* hydroxylated monoclinic ZrO2(-111), with 4.5 bridging OH per nm², H2O adsorbed on a full inhibitor layer of 3-hexyne (bound by hexyne + H* → C6H11*; 3.0 per nm²), 1.33 nm² cell: transition-state theory on optB88-vdW//r²SCAN+rVV10 (remark: r2SCAN+rVV10 missed its lab check on layers' densities and losses) Arrhenius Ea for molecular desorption at 250 °C 1.08 eV, lg(k_des/s⁻¹), molecular desorption, T = 150 °C 4.0, lg(k_des/s⁻¹), molecular desorption, T = 250 °C 6.5, lg(k_des/s⁻¹), molecular desorption, T = 350 °C 8.1, lg(k_des/s⁻¹), molecular desorption, T = 450 °C 9.3
* amorphous Si3N4 with 4.3 NH2 and 4.3 NH per nm², reaction N-H* + HfCp(NMe2)3 → N-Hf(C5H5)(NMe2)2* + HNMe2 (HfCp(NMe2)3 = (cyclopentadienyl)tris(dimethylamido)hafnium) at a full inhibitor layer of butyltrihydroxysilane (bound by Si(nBu)(OH)3 + NH2* → SiC4H11O3* + NH3; 3.4 per nm²), 1.16 nm² cell, gas at 10 Pa: transition-state theory on r²SCAN+rVV10 (remark: not checked against measurements; from a constrained structure, not a true saddle; its edge-sharing tetrahedra may be unusually reactive; one patch of a glass that a learned potential made; the final products' energy is unknown; the slab has a lower form; with estimated vibrations) log10 of net reaction events per site per second at 150 °C, disregarding competing reactions -77.9, log10 of net reaction events per site per second at 250 °C, disregarding competing reactions -63.8, log10 of net reaction events per site per second at 350 °C, disregarding competing reactions -54.2
* MoS2/WS2/MoS2 trilayer with AbA BcB AbA stacking (bottom to top), stacking written from the bottom layer up, anion sites capitalized, lattice mismatch fully accommodated by strain: r²SCAN+rVV10 (remark: not checked against measurements) interlayer distance between the facing atomic planes of layers 1 and 2 from the bottom 3.120 angstrom, interlayer distance between the facing atomic planes of layers 2 and 3 from the bottom 3.120 angstrom
* anatase TiO2 [I41/amd], Cu on Ti's site, charge +2, spin 5/2, about Cs symmetry, nucleus: Cu with 6 O at 1.93 to 2.01 Å, part of the defect and with the most spin: r²SCAN on HSE06 geometries (remark: a lower, rearranged state exists) Voronoi atomic spin population ρ 1.022 electrons
* Zr2Si [I4/mcm]: r2SCAN (remark: not checked against measurements) fraction of the Fermi surface area on open sheets 52 %, contribution of closed hole sheets to the total Fermi surface area 47 %
* gaseous CF2Br, name: bromodifluoromethyl radical: ωB97X-D3(BJ) harmonic normal-mode frequency no. 1 of 6 counted from the lowest 315 cm-1, harmonic normal-mode frequency no. 2 of 6 counted from the lowest 340 cm-1, harmonic normal-mode frequency no. 3 of 6 counted from the lowest 580 cm-1, harmonic normal-mode frequency no. 4 of 6 counted from the lowest 694 cm-1, harmonic normal-mode frequency no. 5 of 6 counted from the lowest 1183 cm-1, harmonic normal-mode frequency no. 6 of 6 counted from the lowest 1240 cm-1
* amorphous Al2O3 with 7.2 OH per nm², band of the antisymmetric deformation of CH3 bonded to Si (6 modes per cell) at the reacting site after the step O-H* + SiMe3(NMe2) → O-SiMe3* + HNMe2, 1.1 nm² cell: r²SCAN+rVV10 (remark: not checked against measurements; one small patch, and a learned potential made the glass; the product may have lower forms) infrared band strength per cell for out-of-plane polarisation 2.0 km/mol
* Cu2O(100) with 5.6 bridging OH per 100 Å² (model for the native oxide on copper), full inhibitor layer of acetylacetone (enol) (bound by Hacac + OH* → C5H7O2* + H2O), surface cell area 1.43 nm², 2.8 molecules nm⁻²: HSE06-D3(BJ)//r²SCAN+rVV10 (remark: r2SCAN+rVV10 missed its lab check on layers' densities and losses) mean ΔE_rxn per molecule -0.39 eV, reaction energy for refilling the vacancy left by the most weakly bound molecule -0.51 eV
* germanium-doped R3m InGaZnO4 with a dopant concentration of 3.1×10²¹ cm⁻³ (25% of the gallium sites), non-SOC calculation, crystal with distinct Ga and Zn layers, ordered array of charge-neutral dopants, undoped lattice constants from r2SCAN: r2SCAN (remark: the same calculation in HSE06 missed its lab check) rigid-band blue shift of the absorption edge of the undoped host at the same electron density 1.984 eV, optical effective mass m*_opt from rigidly filling the undoped host's conduction band with as many electrons 0.659 m_0, unscreened intraband plasma energy ħω_p of the dopant-free host with the Fermi level rigidly shifted to the same electron density 2.53 eV
* amorphous SiO2 with one OH group to six Si (modelled as Si36O75H6), one Xe atom, at one cell's bottleneck, in a ring of 9 Si and 9 O atoms, centred 0.57 Å from the nearest atom of the undisturbed glass, closest contact Xe to H 2.67 Å: r²SCAN+rVV10 (remark: not checked against measurements; the glass is a bond-switching model) permeation activation energy EP (maximum along the most favorable pathway through the glass, measured from the free gas) 2.97 eV, activation energy for diffusion, from the most stable site to the top of the easiest path through the glass 3.27 eV, change in the permeation barrier due to zero-point motion 0.02 eV
* zircon-type HfSiO4, substitutional chlorine impurity at the oxygen site: DD-RSH-CAM (remark: this method missed its lab check) (-/+) defect level above the top of the valence band 6.29 eV, (-/+) defect level below the bottom of the conduction band 2.57 eV
* cyclo-CH2CH2CHCHCH adsorption structure on Ni(111): rev-vdW-DF2 (remark: this method missed its lab check) ΔE_form (ref. CH4(g) and H2(g)) 4.03 eV
* (101) surface of α-cristobalite SiO2 with a single-silanol density of 4.9 nm⁻², C atom (in a molecule with no bond to the surface; bonded to 3 H and Si; one of 3 alike) of intact adsorbed SiMe3(OEt), areal coverage of 0.61 per square nanometer: r²SCAN ΔSCF on r²SCAN+rVV10 geometries (remark: not checked against measurements) core-level C 1s binding-energy shift (relative to C bonded to 3 H and Si in gaseous SiMe3(OEt)) -0.10 eV, initial-state part of the C 1s shift (relative to C bonded to 3 H and Si in gaseous SiMe3(OEt)) 0.53 eV, final-state (screening) part of the C 1s shift (relative to C bonded to 3 H and Si in gaseous SiMe3(OEt)) -0.63 eV
* amorphous Ga-Zn oxide (Ga:Zn = 1:5), O atom (bonded to 2 Ga and 1 Zn; 3.05 Å from the defect) at interstitial H (charge -1; as H on metal; nearest metals Zn at 1.6 Å, Zn at 1.8 Å, Zn at 2.6 Å, Ga at 2.9 Å and Zn at 3.2 Å): r2SCAN (remark: such values missed their lab check; a learned potential made the glass; usually not the lowest form at this charge) ¹⁷O NMR quadrupolar coupling parameter C_Q 5.40 MHz, quadrupolar asymmetry 0.87
* Ti–N bond cleavage in TiF3-NH2 (a cluster model of the oxidized titanium nitride surface) by F⁻ in aqueous solution, 3 additional explicit water molecules, 1 M etchant, pathway in which the metal first binds the incoming group: r²SCAN-D4/SMD//B3LYP-D4 (remark: this method missed its lab check; the metal has fewer neighbors than in many solids, so may react far more easily than its film; the metal may hold too few waters; ωB97M-V's barriers on metals are below measured ones) activation free energy at 25 °C (largest rise from the reactants or any earlier minimum) 38.7 kJ/mol, log10 of the Eyring rate constant per bond (s⁻¹) at 25 °C and 1 M etchant 6.0
* reaction Rh(CH2CHCH2)3(g) + 18 N2O(g) → Rh(s) + 9 CO2(g) + 15/2 H2(g) + 18 N2(g): rev-vdW-DF2 (remark: this method missed its lab check, putting depositions too far uphill) ZPE-uncorrected reaction energy (electronic energies only) -41.22 eV, Gibbs reaction energy at 200 °C, all gases at 1 bar each -53.42 eV, Gibbs reaction energy at 300 °C, all gases at 1 bar each -55.53 eV, Gibbs reaction energy at 400 °C, all gases at 1 bar each -57.69 eV